Computed values

[r²SCAN+rVV10 on rescaled rev-vdW-DF2 geometries] subsurface sulfur occupying an interstitial position in Si-terminated NiSi₂(111), areal sulfur concentration 2.0 nm⁻², lowest-energy configuration with the atom 2.58–5.16 Å below the surface (remark: the same calculation in rev-vdW-DF2 missed its lab check on pure metals; a whole plane shifted sideways, so it may depend on the slab's size): absorption energy (S taken from gaseous H2S minus H2, negative if exothermic) = 4.06 eV, energy relative to S on the surface = 5.02 eV
[r²SCAN+rVV10 on rescaled rev-vdW-DF2 geometries] subsurface interstitial B under the Al/Co-terminated CoAl(110) surface, 1.5 B atoms/nm², most stable site up to 2.15 Å deep (remark: the same calculation in rev-vdW-DF2 missed its lab check on pure metals; the slab may have a lower magnetic state; run without spin, though it may be magnetic; a host atom moved far off its site): absorption energy (B taken from gaseous BH3 minus 3/2 H2, negative if exothermic) = -0.31 eV, energy relative to B on the surface = 0.70 eV